NbS8W3 [Pmm2]
functional: r²SCAN+rVV10
shear modulus μ: 39.2 GPa
elastic modulus (E): 96.8 GPa
Poisson's ratio ν: 0.23
mass density: 6.78 g/cm3
hydrostatic bulk modulus: 44.5 GPa
universal elastic anisotropy (AU): 6.4

O8Pt3Te [P6_3mc]
functional: DFT-r2SCAN
average volume per atom: 13 Å3/atom

Ca2N4TiZr [P2/m]
functional: DFT-r2SCAN
distance between the nearest titanium and nitrogen atoms: 2.15 angstrom
distance between the nearest zirconium and nitrogen atoms: 2.22 angstrom
distance between the nearest calcium and nitrogen atoms: 2.42 angstrom

BiInSn2 [P4/mmm]
functional: DFT-HSE06
computed VBM–CBM gap: 0.0 eV

Co2Pd [Pnma]
functional: DFT-r2SCAN
3d-projected electron count per Co site in the occupied bands: 7.7
occupied Co 3d band center relative to the Fermi level: -2.70 eV
4d-projected electron count per Pd site in the occupied bands: 9.3
occupied Pd 4d band center relative to the Fermi level: -3.70 eV

NbRuTa14 [Cmmm]
functional: DFT-r2SCAN
interband imaginary permittivity ε″ at 0.5 eV: 115
interband imaginary permittivity ε″ at 0.75 eV: 42
interband imaginary permittivity ε″ at 1 eV: 20
interband imaginary permittivity ε″ at 1.25 eV: 15
interband imaginary permittivity ε″ at 1.5 eV: 17
interband imaginary permittivity ε″ at 2 eV: 15

AgS4Sr2Y [P2/m]
functional: DFT-r2SCAN
mean Bader basin volume V_Bader of Ag: 20.3 Å³
mean Bader basin volume V_Bader of Sr: 18.4 Å³
mean Bader basin volume V_Bader of Y: 14.8 Å³
mean Bader basin volume V_Bader of S: 30.8 Å³

magnesium chloride bromide [P2_1/m]
functional: r²SCAN+rVV10
mean Bader basin volume V_Bader of Mg: 5.6 Å³
mean Bader basin volume V_Bader of Br: 36.0 Å³
mean Bader basin volume V_Bader of Cl: 31.8 Å³

NbNiSe5 [Cmcm]
functional: r²SCAN+rVV10
400–700 nm absorption cross section per volume of a sphere in water in the small-particle limit: 17 μm²/μm³
700–1350 nm absorption cross section per volume of a sphere in water in the small-particle limit: 5.4 μm²/μm³

ZrNiP [P63/mmc]
functional: DFT-r2SCAN
shear modulus μ: 104 GPa
elastic modulus (E): 262 GPa
Poisson's ratio ν: 0.26
mass density: 6.80 g/cm3
hydrostatic bulk modulus: 181 GPa
universal elastic anisotropy (AU): 0.11

Mg6NiPd5 [Cmmm]
functional: DFT-r2SCAN
product of resistivity and electron mean free path along the least favourable axis: 13.8 ×10⁻¹⁶ Ω m²

C6H8BKN4 [Cmc21]
functional: r²SCAN+rVV10
density of states effective mass of holes: 15 mₑ
effective valence band density of states (300 K): 1.5e+21 cm⁻³
energy separation between the two highest valence bands: 0.00 eV